First-principles data

Compound  Space group  Method  E_form [eV per atom]
KZnN  P63/mmc, no. 194  r2SCAN+rVV10  -0.07